Computed values

* Sc$_5$Sb$_4$S [I4/m]: r²SCAN, for the best-conducting or the mean polarisation (remark: above a zero of ε1 at 0.70 eV that is too damped to count) first plasmon energy E$_p$ (best-conducting or mean polarisation) 16.17 eV
* RhZn$_6$ [C2/c]: r²SCAN, for the best-conducting or the mean polarisation (remark: above a zero of ε1 at 2.02 eV that is too damped to count) first plasmon energy E$_p$ (best-conducting or mean polarisation) 14.50 eV
* NpSb [P4/mmm]: r²SCAN, for the best-conducting or the mean polarisation (remark: above a zero of ε1 at 2.47 eV that is too damped to count) first plasmon energy E$_p$ (best-conducting or mean polarisation) 14.41 eV
* Ta$_4$Tc [I4/m]: r²SCAN, for the best-conducting or the mean polarisation (remark: above a zero of ε1 at 2.07 eV that is too damped to count) first plasmon energy E$_p$ (best-conducting or mean polarisation) 9.81 eV
* Sc6Ni2Cd [Immm], wavelength: 267, thickness: 10: r²SCAN, for the best-conducting or the mean polarisation (remark: above a zero of ε1 at 0.54 eV that is too damped to count) first plasmon energy E$_p$ (best-conducting or mean polarisation) 13.01 eV
* HfZrN [P3m1]: r²SCAN, for the best-conducting or the mean polarisation (remark: above a zero of ε1 at 0.71 eV that is too damped to count) first plasmon energy E$_p$ (best-conducting or mean polarisation) 16.36 eV
* Fe$_8$Ir [I4/mmm]: r²SCAN, for the best-conducting or the mean polarisation (remark: above a zero of ε1 at 2.54 eV that is too damped to count) first plasmon energy E$_p$ (best-conducting or mean polarisation) 15.69 eV
* Zr$_5$Sn$_3$O [P6$_3$/mcm]: r²SCAN, for the best-conducting or the mean polarisation (remark: above a zero of ε1 at 1.12 eV that is too damped to count) first plasmon energy E$_p$ (best-conducting or mean polarisation) 16.17 eV